First-principles data

Compound  Symmetry  Functional  Formation energy from the elements [eV/atom]
YNiAl4Ge2  R-3m  PBEsol  -0.52
tetragonal lanthanum thallium selenide (La5TlSe4)  #87  PET-MAD-S 1.6 (machine-learned potential)  -1.91